- O3≡Si• center with its central Si replaced by As near the polar-face 4H-SiC/SiO$_{2}$ interface, depth 4.6 Å from interface 1 into amorphous SiO$_{2}$, 4H-SiC Si face (0001): DFT-HSE06 (remark: one site in one model; one charge is only metastable; this method missed its lab check) E$_{t}$ − E$_{v}$ (0/-1), 4H-SiC 4.19 eV